Calculated properties

AuSc3C (space group Pm-3m) / r2SCAN / site moments (Sc) 0.14 μB / site moments (Au) 0.11 μB
U2CuLi3S6 (space group P-1) / r2SCAN / site moments (Cu) -0.03 μB
IrFeHf (space group Imma) / r2SCAN / site moments (Hf) -0.20 μB / site moments (Fe) 2.76 μB / site moments (Ir) 0.27 μB
CrCa2H6 (space group Fm-3m) / r2SCAN / site moments (Cr) 1.40 μB